| crystal | symmetry | method | average electron effective mass [m₀] |
|---|---|---|---|
| monoclinic CdPb2HgSTe3 | Pm, monoclinic | DFT (PBEsol) | 0.42 |